Simulation summary

crystal; functional; remark; Eth (thermochemical, 0 K) [eV]
gas-phase dissociative electron attachment e⁻ + Rh(allyl)(CO) → Rh(CO) + allyl⁻; r2SCAN-D4//ωB97X-D3(BJ); not checked against measurements; 2.58
the gas-phase ion-pair formation e⁻ + Ge(GeH3)Cl3 → Ge(GeH3)Cl2⁺ + Cl⁻ + e⁻; ωB97M-V//ωB97X-D3(BJ); not checked against measurements; 7.71
the gas-phase dissociative ionization e⁻ + IrOCl2 → IrOCl + Cl⁺ + 2 e⁻; B2GP-PLYP-D3(BJ)//ωB97X-D3(BJ); not checked against measurements; 15.78
electron-induced loss of a singly charged fluorine cation from gas-phase RuF(NH2) leaving neutral Ru(NH2) and 2 free electrons; B2GP-PLYP-D3(BJ)//ωB97X-D3(BJ); not checked against measurements; 22.36
gas-phase dissociative ionization e⁻ + GeCl2(NMe2) → GeCl2⁺ + NMe2 + 2 e⁻; ωB97M-V//ωB97X-D3(BJ); not checked against measurements; 11.28
gas-phase ion-pair process e⁻ + TiF2(OH) → TiF2⁺ + OH⁻ + e⁻; ωB97M-V//ωB97X-D3(BJ); not checked against measurements; 11.27
gas-phase ion-pair formation e⁻ + NbCl4(NHMe) → NbCl4⁻ + NHMe⁺ (rearranged) + e⁻; B2GP-PLYP-D3(BJ)//ωB97X-D3(BJ); not checked against measurements; 6.26
gas-phase dissociative ionization e⁻ + GaMe2(NH2) → GaMe(NH2)⁺ + CH3 + 2 e⁻; B2GP-PLYP-D3(BJ)//ωB97X-D3(BJ); not checked against measurements; 9.47
the gas-phase dissociative ionization e⁻ + PMe2 → PMe + CH3⁺ + 2 e⁻; CCSD(T)//ωB97X-D3(BJ); not checked against measurements; 12.64
gas-phase dissociative electron attachment e⁻ + Se(OH)(OEt) → Se(OEt)⁻ + OH; ωB97M-V//ωB97X-D3(BJ); not checked against measurements; 1.02
gas-phase ion-pair formation e⁻ + AsH(tBu) → AsH⁻ + tBu⁺ + e⁻; PBE0-D3(BJ)//ωB97X-D3(BJ); not checked against measurements; 7.86
the gas-phase dissociative ionization e⁻ + SiFBr2I → SiBr2I⁺ + F + 2 e⁻; PBE0-D3(BJ)//ωB97X-D3(BJ); not checked against measurements; 13.57
gas-phase dissociative electron attachment e⁻ + Ta(NtBu)(NMe2)3 → Ta(NMe2)3⁻ + NtBu; ωB97M-V//ωB97X-D3(BJ); not checked against measurements; 6.28
gas-phase dissociative electron attachment e⁻ + GaMe2(NHMe) → GaMe(NHMe)⁻ + CH3; B2GP-PLYP-D3(BJ)//ωB97X-D3(BJ); not checked against measurements; 2.07
gas-phase dissociative ionization e⁻ + ZnEt(NHtBu) → Zn(NHtBu)⁺ + C2H5 + 2 e⁻; B2GP-PLYP-D3(BJ)//ωB97X-D3(BJ); not checked against measurements; 10.24
Br⁺ + Lu + 2e⁻ channel in the electron ionization of gas-phase LuBr; CCSD(T)//ωB97X-D3(BJ); "not checked against measurements; includes a large, rough spin-orbit shift; an atom's spin-orbit lowering may be too small"; 16.61